{"formula": "Ti2PtSe6", "sg": "P-31m", "xc": "rev-vdW-DF2", "G_VRH [GPa]": 13.96, "Young's modulus (Voigt–Reuss–Hill average) [GPa]": 36.78, "elastic stiffness coefficient c11 [GPa]": 79.56, "elastic stiffness coefficient c12 [GPa]": 37.11, "elastic stiffness coefficient c13 [GPa]": 18.16, "elastic stiffness coefficient c33 [GPa]": 33.74}